DFT results

single O atom adsorbed on a suspended 2H-MoSe2 monolayer by HSE -> most stable charge with Fermi level in mid gap 0.00 e, only stable charge 0.00 e